DFT results

With rev-vdW-DF2//r2SCAN+rVV10, we obtain for the etch step (*O)3SiF + ClF3(g) → (*O)2SiF2 + *OClF2 (ClF3 breaking the Si-O back bond) on amorphous SiO$_{2}$ with a surface F coverage of 4.1 nm⁻² (Si center, neighbors before reaction F (1.56 Å), O (1.61 Å), O (1.62 Å) and O (1.64 Å), scission of the 1.64 Å bond, 1.45 nm² cell) (remark: not checked against measurements; one patch of a glass that a learned potential made; one site of one small amorphous model; the surface is metastable, as it has a lower form) an adsorption energy before reaction (negative if bound) of -0.43 eV, a reaction energy (from the separated reactants to the product) of -1.22 eV and a reaction energy (from the separated reactants to the product, at the best site found) of -1.85 eV.